Mg$_{2}$PaNpO$_{8}$ (Cmmm) by r2SCAN -> m$_{e}$* 44.00 m0
Ra2Te3 (P-1) by r²SCAN+rVV10 -> m$_{e}$* 0.28 m0
Tl$_{2}$Ge$_{2}$Se$_{5}$ (C2/c) by r²SCAN+rVV10 -> m$_{e}$* 1.00 m0
Rb$_{2}$KZnCl$_{5}$ (I4/mcm) by r²SCAN+rVV10 -> m$_{e}$* 0.46 m0
MnNbCl$_{6}$ (C2/c) by r²SCAN+U+rVV10 -> m$_{e}$* 6.80 m0
Ra$_{2}$OIF (C2/m) by r²SCAN+rVV10 -> m$_{e}$* 0.36 m0
Li2S (Pnma) by r2SCAN -> m$_{e}$* 0.85 m0
Ca$_{3}$SnTe$_{4}$ (Cmmm) by r²SCAN+rVV10 -> m$_{e}$* 0.41 m0
V₂AmK₂RbO₈ (P-3m1) by r2SCAN -> m$_{e}$* 22.00 m0
β-tridymite SiO2 (P63/mmc) by r2SCAN -> m$_{e}$* 0.61 m0; vs experiment: SiO2 (amorphous): electron mass 0.5 m_e (film, tunnelling effective mass, thermally grown thin oxide, Fowler-Nordheim tunnelling)
La$_{3}$CuO$_{2}$Se$_{3}$ (Pnma) by r2SCAN -> m$_{e}$* 1.30 m0
C15H12Br2N2 (P-1) by r²SCAN+rVV10 -> m$_{e}$* 2.90 m0
KZnScF$_{6}$ (Imma) by r2SCAN -> m$_{e}$* 0.63 m0
NaLi$_{2}$PdF$_{8}$ (P2/m) by r2SCAN -> m$_{e}$* 10.00 m0
C16H10AuN6NaS6 (P21/c) by r²SCAN+rVV10 -> m$_{e}$* 9.40 m0
C$_{14}$H$_{4}$O$_{6}$ (P2$_{1}$/c) by r²SCAN+rVV10 -> m$_{e}$* 1.50 m0